First-principles data

gas-phase reaction InH2(SMe) → InH2 + SMe / PBE0-D3(BJ) / reactant In-S distance to the leaving group 2.377 Å / Σ(Wiberg-Mayer bond orders) to the leaving ligand 1.11 / relaxed force constant (1/compliance constant) of the scissile bond 186 N/m / Bader charge of the leaving ligand in the reactant -0.46 e / non-ZPE-corrected dissociation energy to fragments in their unrelaxed geometries 317 kJ/mol